DFT results

| Compound | Symmetry | Theory | Remark | Formation enthalpy [eV per atom] |
|---|---|---|---|---|
| cobalt iridium silicide CoIrSi₄ | P4/mmm, #123 | LAK | - | -0.32 |
| In₃Ga₄N₃As₄ | R3m, #160 | r²SCAN | - | -0.07 |
| Sc₄SbTe₃ | Pmm2, #25 | HSE | - | -1.31 |
| Al₂P₄N₃As₃ | Amm2, #38 | rVV10 | - | 0.12 |
| potassium bismuth oxide K₅BiO₅ | C2/m, #12 | r²SCAN | - | -1.37 |
| C₅H₅Br₃GaN | P2₁/c, #14 | rVV10 | - | -0.39 |
| intermetallic Mn₃Sn | P6₃/mmc, #194 | SCAN+rVV10 | doubtful: it includes the strain energy of another functional's geometry | 0.20 |
| Ta₂VSiC₄ | P3m1, #156 | MS-B86bl | doubtful: it includes the strain energy of another functional's geometry | 0.11 |